[PBEsol] BaSr3Bi2S [I4mm, tetragonal]: hole conductivity effective mass (directional harmonic mean) = 0.199 mₑ
[HISS] Au6In2Sn [C2/m, monoclinic]: D(E) averaged from about 0.2 eV below to about 0.2 eV above E_F = 0.242 states/eV per atom
[r2SCAN+SOC] LaCu10In [Pmmm, orthorhombic], neutral Cu vacancy defect (site 5 of 5), 24-atom cell, from the pure elements: ΔE_f = 1.08 eV
[HSEsol] TaRh2Al [I4/mmm, tetragonal], (100) surface plane, 10.1 Å film: calculated bandgap = 0.00 eV
[BEEF-vdW] LaPt4CuGa2 [R-3m, rhombohedral], (11-20) surface plane, 10.6 Å film: D(E) averaged from about 0.2 eV below to about 0.2 eV above E_F = 0.438 states/eV per atom
[CAM-B3LYP] MgBi2O6 [P42/mnm, tetragonal]: calculated largest spacing between adjacent energy levels near the Fermi level = 3.850 eV, calculated energy of the lowest unoccupied state relative to the highest occupied state = 3.850 eV; vs measured: optical gap 1.8 eV (diffuse reflectance)
[SG4] NbPtB [Cmcm, orthorhombic]: D(E) averaged from about 0.4 eV below to about 0.4 eV above E_F = 0.408 states/eV per atom
[PBEsol+DMFT] MnBiO4 [Cmmm, orthorhombic]: largest paramagnetic-state d-shell local moment at long times = 3.370 μ_B, maximum short-time (τ = 0) d-shell moment = 3.547 μ_B
[r²SCAN] LiScIrSb [F-43m, cubic], (110) surface plane, 6.8 Å film: E_vac − E_F = 2.53 eV
[HISS] BiTaO4 [Pnc2, orthorhombic]: calculated largest spacing between adjacent energy levels near the Fermi level = 5.122 eV, calculated energy of the lowest unoccupied state relative to the highest occupied state = 5.122 eV; vs measured: BiTaO4 (phase not stated): band gap 2.7 eV
[rVV10] Bi2S2Te [R-3m, rhombohedral], freestanding sheet, 1 layer: electron affinity χ = 5.21 eV
[HSE06] chalcopyrite-type ZnGeP2, Ge-site Re, 1 in 8: calculated energy of the lowest unoccupied state relative to the highest occupied state = 0.447 eV, net spin magnetic moment per cell = 1 μ_B, largest single-site spin moment (m_max) = 0.535 μ_B
[PET-OMat-S (machine-learned potential)] ScZr2In3 [Cmmm]: Voigt–Reuss–Hill shear modulus = 42.74 GPa, Hill Young's modulus E_H = 109.1 GPa, Hill-averaged Poisson ratio = 0.276, longitudinal sound velocity v_l (polycrystalline) = 4.412 km/s, S-wave velocity of the polycrystalline material = 2.452 km/s, elastic Debye temperature θ_D = 289.0 K
[HSE06] ordered Mg0.75Zn0.25CN2 [R-3m, rhombohedral]: V/N = 10.9 Å³ per atom
[r²SCAN] WRuNi2 [I-4m2, tetragonal], Ru-site Au, 1 in 8: D(E) averaged from about 0.4 eV below to about 0.4 eV above E_F = 0.848 states/eV per atom
[PBEsol] ordered InAs0.5Sb0.5 [I-42d, tetragonal], (110) surface plane, 13.4 Å film: E_vac − E_VBM = 4.69 eV
[r²SCAN] Ca2RhPt3Sn4 [P-4m2, tetragonal], neutral Pt vacancy defect (4-fold site), 30-atom cell: D(E) averaged from about 0.4 eV below to about 0.4 eV above E_F = 0.438 states/eV per atom
[PBEsol] CoSn2 [I4/mcm], Sc substituting for Co, 1 in 8: energy of substitution = -0.27 eV
[r²SCAN] zinc-blende GaSb [F-43m], Ru substituting for Ga, 1 in 16: lattice parameter a = 6.124 Å, average of the 4 shortest interatomic distances from the doping site = 2.552 Å, lattice volume change on a per-atom basis = -0.492 %
[PBEsol+SOC] LiCeCu2P2 [P-3m1, trigonal], (11-20) surface plane, 7.9 Å film: D(E) averaged from about 0.2 eV below to about 0.2 eV above E_F = 1.433 states/eV per atom, largest single-site spin moment (m_max) = 0.842 μ_B, maximum on-site orbital magnetic moment (absolute value) = 0.698 μ_B
[HSE06] beta-Y2Si2O7 [C2/m, monoclinic], Si-site Au, 1 in 6: energy of substitution = 12.47 eV
[MACE-MPA-0 (machine-learned potential)] Ca2Ni2GaC [Immm, orthorhombic], (100) surface plane, 6.0 Å film: surface energy = 1.10 J/m2
[SG4] SrLaCuSe3 [P21/m], (010) surface, 10.3 Å film: calculated smallest direct gap = 1.124 eV
[MACE-MPA-0 (machine-learned potential)] Cu2Al [Cmcm, orthorhombic], (001) surface plane, 10.6 Å film: surface energy = 1.15 J/m2
[rVV10] PtSe2Br2 [C2/m, monoclinic], freestanding sheet, 3 layers: electron affinity χ = 5.39 eV
[mBEEF] Mg3Ru2Ga3 [P-62m], Pt substituting for Ru, 1 in 6: D(E) averaged from about 0.4 eV below to about 0.4 eV above E_F = 0.443 states/eV per atom
[r²SCAN] HfO2 [Pmn21, orthorhombic], (100) surface plane, 5.1 Å film: electron affinity χ = 2.16 eV; vs measured: HfO2 (phase not stated): electron affinity 2.7 eV
[r2SCAN+SOC] La2CoCuC [P4/mmm, tetragonal], Cu-site Ag, 1 in 6: energy of substitution = -0.38 eV
[PET-OMat-S+D3(BJ) (machine-learned potential)] Ba2GeBi2 [C2/m, monoclinic]: Voigt–Reuss–Hill shear modulus = 13.37 GPa, Hill Young's modulus E_H = 35.16 GPa, Hill-averaged Poisson ratio = 0.315, longitudinal sound velocity v_l (polycrystalline) = 2.665 km/s, S-wave velocity of the polycrystalline material = 1.385 km/s, elastic Debye temperature θ_D = 139.2 K
[HSE06] Ca2Mg3Ir [P63/mmc], Na substituting for Ca, 1 in 12: D(E) averaged from about 0.4 eV below to about 0.4 eV above E_F = 0.476 states/eV per atom
[r²SCAN] orthorhombic KNbO3, Nb-site Mo, 1 in 6: energy of substitution = 3.20 eV
[r²SCAN] YScSn [P4/nmm], (100) surface, 10.9 Å film: surface energy = 1.33 J/m2